Simulation summary

r2SCAN meta-GGA gives Sc₄Al₃Cu (Im3̄m) (remark: doubtful: the cell and its end members may not have kept one structure) a mixing energy relative to ScCu and ScAl in the Pm3̄m structure of 15.04 meV per atom.

MACE-MPA-0 (machine-learned potential) gives Ga on the Al site in Nb₂AlC MAX phase (1 in 8) a ΔE_sub of 0.08 eV.

PBE+D3(BJ) gives In₂BiF (P4/nmm) a DOS within ~0.4 eV of EF of 0.291 states/eV per atom.

GGA-PBEsol predicts that the (100) Co₂Al₃ surface (C2/m) (14.8 Å film) (remark: doubtful: the cells may differ in a second way, such as a distortion that only some of them made, so their differences needn't come from the stated change) has a work function Φ of 3.87 eV.